DFT results

compound; system; functional; surface energy σ [J m⁻²]
galena (PbS); (001) facet, 17.7 Å slab; GGA-PBEsol; 0.23